Compound; System; Functional; Remark; Initial-state ΔBE(O 1s) vs. the O mean in the defect-free film [eV]
low-density amorphous InGaZnO4 (4.75 g/cm³); O atom (neighbours Ga at 1.83 Å (which has 4 O), Zn at 2.03 Å (4 O), In at 2.17 Å (5 O)), non-defective cell, melt-quench realization 7; DFT-r2SCAN; "not checked against measurements; a learned potential made the glass"; 0.21